Task: estimate the PBEsol + a wind-force scattering model result for the migration of a substitutional Zr impurity atom into a neighboring V_Ru in Ru in P63/mmc (hop length 2.64 Å, hop vector (0.33, 0.67, 0.5) in units of the lattice vectors a, b, c) (remark: the same calculation in r2SCAN missed its lab check; its sign is often wrong in transition metals).
Answer: electron-wind coefficient K = Z*_wind ρ for current along the jump (negative for a push along the electron flow) 75 uOhm cm

Task: estimate the LAK + a wind-force scattering model result for the migration of a substitutional Ir impurity atom into a neighboring V_Al in Al in Fm-3m (hop length 2.83 Å, hop vector (0, 0.5, 0.5) in units of the lattice vectors a, b, c) (remark: the same calculation in r2SCAN missed its lab check).
Answer: electron-wind coefficient K = Z*_wind ρ for current along the jump (negative for a push along the electron flow) -655 uOhm cm